{"compound": "Ba3LaAg4", "space_group": "P4/mmm", "system": "(110) surface, 5.6 Å film", "method": "HISS", "density of states within about 0.2 eV of the Fermi level [states/eV per atom]": 0.693}